Computed values

Compound & Symmetry & Theory & Result \\
\hline
YFe2In & Pmma & r2SCAN + SOC & magnetic anisotropy constant 0.88 MJ/m³; magnetic anisotropy energy 0.21 meV per magnetic atom; magnetic anisotropy field 3.2 T; magnetic hardness parameter 1.50; bound on the energy product 98 kJ/m³ \\
tetragonal ZnCoLa$_{2}$N & #123 & r2SCAN + SOC & magnetic anisotropy constant 0.039 MJ/m³; magnetic anisotropy energy 0.025 meV per magnetic atom \\